Q: What does r²SCAN+U give for YMnO3 (space group P63cm)?
A: The bulk modulus is 165 GPa.